tetragonal Ta2HfN [P4/nmm] by r2SCAN, from the optical spectrum → plasma frequency ωp of the free electrons 4.76 eV
orthorhombic Bi2Sc5 [Cmcm] by r2SCAN, from the optical spectrum → plasma frequency ωp of the free electrons 2.28 eV
tetragonal Tc2ThSi2 [I4/mmm] by r2SCAN, from the optical spectrum → plasma frequency ωp of the free electrons 4.43 eV
Hf2NbSn [Cmcm] by r2SCAN, from the optical spectrum → plasma frequency ωp of the free electrons 3.15 eV
hexagonal ReCs6As4 [P63mc] by r2SCAN+rVV10, from the optical spectrum → plasma frequency ωp of the free electrons 0.80 eV
tetragonal GaTa4Si [P4/mcc] by r2SCAN, from the optical spectrum → plasma frequency ωp of the free electrons 3.42 eV
tetragonal CuYSb2 [P4/nmm] by r2SCAN, from the optical spectrum → plasma frequency ωp of the free electrons 4.96 eV
tetragonal BiLaBa [I4/mmm] by r2SCAN, from the optical spectrum → plasma frequency ωp of the free electrons 2.50 eV